DFT results

## gas-phase AsCl$_2$ fragmenting into AsCl and atomic chlorine
ωB97M-V//ωB97X-D3(BJ) results
remark: not checked against measurements
0 K bond dissociation energy: 3.18 eV

## gas-phase dissociation 1,3-C4F6 → CF2CFCCF2 + F, parent molecule: hexafluoro-1,3-butadiene
r²SCAN-D4//ωB97X-D3(BJ) results
remark: not checked against measurements
0 K bond dissociation energy: 4.37 eV

## the gas-phase dissociation RhO2 → RhO + O
CCSD(T)//ωB97X-D3(BJ) results
remark: not checked against measurements; some of this molecule's thresholds have a large triples correction
0 K bond dissociation energy: 4.69 eV

## gas-phase fragmentation of Si(NSi$_2$H$_6$) into atomic silicon and NSi$_2$H$_6$
CCSD(T)//ωB97X-D3(BJ) results
remark: not checked against measurements
0 K bond dissociation energy: 4.54 eV

## the gas-phase dissociation TiCl3(SMe) → TiCl3 + SMe
PBE0-D3(BJ)//ωB97X-D3(BJ) results
remark: not checked against measurements
0 K bond dissociation energy: 2.62 eV

## gas-phase CFBr$_2$ fragmenting into CBr$_2$ and atomic fluorine
ωB97M-V//ωB97X-D3(BJ) results
remark: not checked against measurements
0 K bond dissociation energy: 4.24 eV

## gas-phase dissociation InMe2(OCH2CF3) → InMe2 + OCH2CF3
PBE0-D3(BJ)//ωB97X-D3(BJ) results
remark: not checked against measurements
0 K bond dissociation energy: 3.50 eV

## gas-phase dissociation TiEtCl2 → TiCl2 + C2H5
B2GP-PLYP-D3(BJ)//ωB97X-D3(BJ) results
remark: not checked against measurements
0 K bond dissociation energy: 2.32 eV

## gas-phase dissociation Hnacnac → nacnac + H, parent molecule: N,N'-dimethyl-2,4-pentanediimine (enamine), nacnac: the neutral radical of the N,N'-dimethyl-2,4-pentanediiminato ligand
B2GP-PLYP-D3(BJ)//ωB97X-D3(BJ) results
remark: not checked against measurements; spin-contaminated
0 K bond dissociation energy: 3.96 eV

## gas-phase dissociation Mo(EtCp)2H → Mo(EtCp)H + EtCp
ωB97M-V//ωB97X-D3(BJ) results
remark: not checked against measurements; a ground state's spin is unsure
0 K bond dissociation energy: 4.99 eV

## the gas-phase dissociation CI2 → CI + I
ωB97M-V//ωB97X-D3(BJ) results
remark: not checked against measurements
0 K bond dissociation energy: 1.99 eV

## the gas-phase dissociation SiHFClBr → SiHFBr + Cl
CCSD(T)//ωB97X-D3(BJ) results
remark: not checked against measurements
0 K bond dissociation energy: 4.82 eV

## SiH$_3$(NC$_4$H$_8$) → SiH$_3$ + NC$_4$H$_8$ (gas phase), ligand: pyrrolidino
PBE0-D3(BJ)//ωB97X-D3(BJ) results
remark: not checked against measurements
0 K bond dissociation energy: 3.55 eV

## RuF₃ + OH dissociation channel of the isolated RuF₃(OH) molecule
CCSD(T)//ωB97X-D3(BJ) results
remark: not checked against measurements; a ground state's spin is unsure
0 K bond dissociation energy: 2.79 eV

## AlH(CF$_3$) → AlH + CF$_3$ (gas phase)
PBE0-D3(BJ)//ωB97X-D3(BJ) results
remark: not checked against measurements
0 K bond dissociation energy: 1.89 eV

## the gas-phase dissociation InH2(OH) → InH2 + OH
PBE0-D3(BJ)//ωB97X-D3(BJ) results
remark: not checked against measurements
0 K bond dissociation energy: 3.78 eV

## gas-phase CF$_3$NF$_2$ fragmenting into NF$_2$CF$_2$ and atomic fluorine, parent molecule: pentafluoromethylamine
ωB97M-V//ωB97X-D3(BJ) results
remark: not checked against measurements
0 K bond dissociation energy: 5.42 eV

## the gas-phase dissociation PtOF → PtF + O
B2GP-PLYP-D3(BJ)//ωB97X-D3(BJ) results
remark: not checked against measurements; a ground state's spin is unsure
0 K bond dissociation energy: 4.33 eV

## gas-phase dissociation Zr(MeCp)Me(OMe) → ZrMe(OMe) + MeCp
ωB97M-V//ωB97X-D3(BJ) results
remark: not checked against measurements; a ground state's spin is unsure
0 K bond dissociation energy: 4.69 eV

## gas-phase SiH$_2$FI fragmenting into SiH$_2$I and atomic fluorine
ωB97M-V//ωB97X-D3(BJ) results
remark: not checked against measurements
0 K bond dissociation energy: 6.43 eV

## gas-phase SiOCl$_2$ fragmenting into SiOCl and atomic chlorine
CCSD(T)//ωB97X-D3(BJ) results
remark: not checked against measurements
0 K bond dissociation energy: 4.31 eV

## gas-phase dissociation Mo(EtCp)2H → Mo(EtCp)2 + H
ωB97M-V//ωB97X-D3(BJ) results
remark: not checked against measurements
0 K bond dissociation energy: 2.64 eV

## the gas-phase dissociation MgF → Mg + F
r²SCAN-D4//ωB97X-D3(BJ) results
remark: not checked against measurements
0 K bond dissociation energy: 4.71 eV

## gas-phase AuF$_3$ fragmenting into AuF$_2$ and atomic fluorine
CCSD(T)//ωB97X-D3(BJ) results
remark: not checked against measurements
0 K bond dissociation energy: 1.90 eV

## gas-phase SbHBr$_2$ fragmenting into SbHBr and atomic bromine
B2GP-PLYP-D3(BJ)//ωB97X-D3(BJ) results
remark: not checked against measurements
0 K bond dissociation energy: 2.71 eV

## gas-phase dissociation CH2=C=CH2 → CH2C≡CH + H, parent molecule: allene
CCSD(T)//ωB97X-D3(BJ) results
remark: not checked against measurements
0 K bond dissociation energy: 3.85 eV

## gas-phase HCOCl fragmenting into HCO and atomic chlorine
CCSD(T)//ωB97X-D3(BJ) results
remark: not checked against measurements
0 K bond dissociation energy: 3.48 eV

## the gas-phase dissociation AlH(SH) → Al(SH) + H
r²SCAN-D4//ωB97X-D3(BJ) results
remark: not checked against measurements
0 K bond dissociation energy: 2.03 eV

## gas-phase MoBr(CO) fragmenting into Mo(CO) and atomic bromine
B2GP-PLYP-D3(BJ)//ωB97X-D3(BJ) results
remark: not checked against measurements
0 K bond dissociation energy: 4.33 eV

## gas-phase WF$_3$Cl$_3$ fragmenting into WF$_3$Cl$_2$ and atomic chlorine
PBE0-D3(BJ)//ωB97X-D3(BJ) results
remark: not checked against measurements
0 K bond dissociation energy: 2.68 eV

## gas-phase AsH$_2$(NCO) fragmenting into AsH(NCO) and atomic hydrogen
r²SCAN-D4//ωB97X-D3(BJ) results
remark: not checked against measurements
0 K bond dissociation energy: 2.83 eV

## the gas-phase dissociation FeBr2(CO)2 → FeBr2(CO) + CO
PBE0-D3(BJ)//ωB97X-D3(BJ) results
remark: not checked against measurements
0 K bond dissociation energy: 0.64 eV